DFT results

wurtzite Al₀.₇₅Sc₀.₂₅N doped with 16.7% Y on the cation sites, (0001) film, in-plane biaxial strain +3%, a single quasi-random Al₂₈Sc₁₂Y₈N₄₈ configuration | r2SCAN+rVV10 | effective CN of N: 3.6 | mean bond length of nitrogen atoms: 1.998 Å
tetragonal (P42/nmc) Hf0.5Zr0.5O2, clamped to the polar phase's (111) plane at 0% biaxial strain, in its own lowest orientation, one quasi-random Hf16Zr16O64 cell | r2SCAN+rVV10 (remark: this method missed its lab check; functionals disagree widely) | mean static relative permittivity at constant strain: 61.1 | zero-frequency out-of-plane permittivity, strain-clamped, with the fourfold axis roughly 55° from the film normal: 66.4 | lowest eigenvalue of the clamped static dielectric tensor: 17.5 | median principal value of the static relative permittivity tensor, constant strain: 73.4 | highest principal component of the static clamped-strain permittivity: 92.5
gaseous Ni(CO)2(thf), name: dicarbonyl(tetrahydrofuran)nickel | ωB97M-V//ωB97X-D3(BJ) (remark: not checked against measurements; the double hybrid and the other functionals disagree) | ionisation energy (vertical): 6.83 eV | adiabatic ionisation energy: 6.14 eV | adiabatic electron affinity (optimised anion fragmented but still loosely held together): 0.05 eV | anion vertical detachment energy (anion consists of loosely bound fragments): 0.90 eV
OH-terminated amorphous SiO₂ (4.1 OH nm⁻²), ZrCl4 adsorbed, supercell area of 1.45 nm² | HSE06-D3(BJ)//r2SCAN+rVV10 (remark: not checked against measurements; one patch of a glass that a learned potential made; the slab has a lower form) | non-dissociative adsorption energy (negative if bound): -1.36 eV
formation of adsorbed 1,3-cyclohexadiene and H* from cyclo[CH₂CH₂CH₂CHCHCH]* on Mo(111), chd: 1,3-cyclohexadiene | optB88-vdW//rev-vdW-DF2 (remark: the same calculation in rev-vdW-DF2 missed its lab check) | activation energy from the adsorbed reactant: 0.27 eV
gas-phase reaction Bi(OMe)3 + NH3 → Bi(NH2)(OMe)2 + MeOH | ωB97M(2)//PBE0-D3(BJ) (remark: not checked against measurements; the barrier from the reactants' complex may be much higher) | single-step enthalpy of the transition state relative to separated reactants at 298 K: 39.4 kJ/mol
ZnO (P63mc) with Cd on 2.78% of the Zn sites (1.2×10²¹ cm⁻³), periodic array of neutral dopants, at the undoped r2SCAN lattice, no spin-orbit coupling | r²SCAN (remark: the same calculation in HSE06 missed its lab check) | calculated change in the gap between the host-like VBM and CBM on doping: -0.050 eV
two-atom system of uncharged Ti and In in free space, lowest electronic state found, relative to the separated-atom limit | scalar-relativistic MP2 (remark: not checked against measurements) | interatomic potential at 0.3 Å: 7171.0 eV | interatomic potential at 0.35 Å: 4827.8 eV | interatomic potential at 0.4 Å: 3381.8 eV | interatomic potential at 0.45 Å: 2445.8 eV | interatomic potential at 0.5 Å: 1820.1 eV | interatomic potential at 0.6 Å: 1028.3 eV
substitutional fluorine impurity (F_O) in amorphous In-Ga-Zn-O of composition In:Ga:Zn = 1:3:2, on O site, pre-defect bond distances to Ga/In/In = 1.85/2.09/2.09 Å | DD-PBE0 (remark: a learned potential made the glass; not checked against measurements; one site in one model) | energy of reaction of ½F₂ with the oxygen vacancy of charge 0 to give a filled site of charge +1 (Fermi level at the bottom of the conduction band, negative if energetically favourable): -3.51 eV | energy of reaction of ½F₂ with the oxygen vacancy of charge +2 to give a filled site of charge +1 (Fermi level at the bottom of the conduction band, negative if energetically favourable): -4.63 eV
splitting of InF(g) into atomic indium and atomic fluorine | PBE0-D3(BJ)//ωB97X-D3(BJ) (remark: not checked against measurements) | BDE(0 K): 5.22 eV
Hf(NMe2)4 adsorbed on bare rutile SnO2(110), non-dissociative adsorption, θ = 0.78 nm⁻² | r2SCAN+rVV10 (remark: the gap nearly closes, so it's sensitive to the cell and method) | minimum Hf-O distance between adsorbate Hf and surface O: 2.10 Å | minimum N-Sn distance between adsorbate N and surface Sn: 2.23 Å | largest Δr(Hf–N) upon adsorption: 0.321 Å | largest Δr(C–N) upon adsorption: 0.043 Å | largest Δr(C–H) upon adsorption: -0.022 Å
gas-phase DEA reaction SnOF₂ + e⁻ → SnOF⁻ + F | ωB97M-V//ωB97X-D3(BJ) (remark: not checked against measurements) | thermodynamic threshold energy at 0 K: 0.62 eV